r2SCAN run on Hf2TiVO8 [Pm], neutral V-on-Hf antisite (site 2 of 2), 24-atom cell, from the pure elements (remark: doubtful: it includes the strain energy of another functional's geometry) finished: E_form = 3.9 eV
PBEsol run on intermetallic YScFe4 [F-43m, no. 216], neutral Y vacancy defect (Vac_Y), 24-atom cell, μ_i = μ_i(pure element) finished: E_form = 3.1 eV
PBEsol run on Cd2In3GaO8 [R-3m], neutral Ga-on-In antisite, 28-atom cell, from the pure elements finished: E_form = -0.6 eV
r2SCAN run on intermetallic MgRuSn4 [I4/mcm, no. 140], neutral Mg vacancy defect (Vac_Mg), 24-atom cell, μ_i = μ_i(pure element) (remark: doubtful) finished: E_form = 0.7 eV
PET-OMAD-S (machine-learned potential) run on Ga2AlP3 [Imm2], neutral P-on-Al antisite, 30-atom cell, from the pure elements finished: E_form = 2.4 eV
PBE run on Ge11Si [P3m1], neutral Cu interstitial, 36-atom cell, Ge-rich (remark: doubtful: it includes the strain energy of another functional's geometry) finished: E_form = 1.7 eV
PBEsol run on LiInTe2 [P4/mmm], neutral Te vacancy (next to 4 In and 2 Li), 32-atom cell, from the pure elements finished: E_form = 0.8 eV
optB88-vdW run on MgZn4O5 [R3m], neutral O vacancy (site 1 of 5), 30-atom cell, from the pure elements (remark: doubtful: it includes the strain energy of another functional's geometry) finished: E_form = 4.7 eV
SCAN run on intermetallic TiWAl6 [C2/m, no. 12], neutral interstitial C (C_i), 24-atom cell, μ_i = μ_i(pure element) (remark: doubtful: it includes the strain energy of another functional's geometry) finished: E_form = 1.2 eV
LDA run on scandium aluminum nitride Sc2AlN3 [I4/mmm, no. 139], neutral N vacancy defect (Vac_N) (next to 4 Al and 2 Sc), 30-atom cell, μ_i = μ_i(pure element) (remark: doubtful: it includes the strain energy of another functional's geometry) finished: E_form = 3.2 eV
r²SCAN+rVV10 run on BaPbSO6 [F-43m, no. 216], neutral S vacancy defect (Vac_S), 36-atom cell, μ_i = μ_i(pure element) (remark: doubtful: it includes the strain energy of another functional's geometry) finished: E_form = 7.0 eV
PBEsol run on Co4GeSi3 [R3, no. 146], neutral interstitial H (H_i), 32-atom cell, μ_i = μ_i(pure element) finished: E_form = 0.6 eV